With rev-vdW-DF2, we obtain for In2Si4O11 (P-1, triclinic) an electron band mass of 0.57 m₀.
Calculations on PtTl2F6 (P-3m1) with r2SCAN yield an electron band mass of 2.19 m₀.
With PBEsol, we obtain for Sc2PbZrO6 (scandium lead zirconium oxide) (R3, rhombohedral) an electron band mass of 1.29 m₀.
Calculations on Sn2Ta2O7 (C2/m) (+3% biaxial strain in the (001) plane) with r2SCAN yield an electron band mass of 1.03 m₀.
Calculations on 15R-ZnS with WC yield an electron band mass of 0.18 m₀. Measurements on ZnS (phase not stated) find an electron mass of 0.28 m_e (300 K).
With rev-vdW-DF2, we obtain for W3Se2Te4 (P3m1, trigonal) (-0.8% uniaxial strain along [1-100]) an electron band mass of 0.46 m₀.
With rVV10, we obtain for C4H7N3S2 (P2_1/c, monoclinic) (remark: doubtful: the cells may differ in a second way, such as a distortion that only some of them made, so their differences needn't come from the stated change) an electron band mass of 0.70 m₀.
With M11-L, we obtain for Li2O8IBr (I-4m2, tetragonal) an electron band mass of 0.76 m₀.
Calculations on Cu2Tl2SiGeSe8 (C2, monoclinic) (on the lattice of Cu2In2SiGeSe8) with PBEsol yield an electron band mass of 0.07 m₀.
With WC, we obtain for AgLaSe2 (silver lanthanum selenide) (R-3m, rhombohedral) an electron band mass of 0.20 m₀.
Calculations on AlB2N3 (Cm) (at 4.5 GPa) with r2SCAN+rVV10 yield an electron band mass of 0.82 m₀.
With r2SCAN, we obtain for Zn5SeTe4 (Cm, monoclinic) (+1% uniaxial strain along [001]) an electron band mass of 0.11 m₀.
With rev-vdW-DF2, we obtain for SnO (tin oxide) (Cmce, orthorhombic) (at 4 GPa) an electron band mass of 0.23 m₀.
With TASK, we obtain for C4S6 (P21/c) (-1% biaxial strain in the (010) plane) (remark: doubtful) an electron band mass of 2.25 m₀.
With r2SCAN+D4, we obtain for RbMg4Sb3 (P4/mmm) (+1% uniaxial strain along [001]) an electron band mass of 0.38 m₀.
With AM05, we obtain for Sc2S2Te (Immm, orthorhombic) (+3% biaxial strain in the (001) plane) an electron band mass of 0.57 m₀.